DFT results

When the reaction Ru(C2H5)Cp(CO)2* → Ru(cyclo[CCHCHCHCH])(C2H5)(CO)2* + H* on Ru(0001) precovered with 3.1 C2H5 per nm² (1.59 nm² cell) is calculated with rev-vdW-DF2 (remark: this method missed its lab check on clean surfaces' barriers), the intrinsic activation energy of the surface step, from the adsorbed reactant is 0.57 eV, the transition-state level on the energy profile, with the gas-phase reactant as zero is -2.16 eV and the E<sub>TS</sub>(covered) − E<sub>TS</sub>(clean), both relative to the gas phase is 0.46 eV.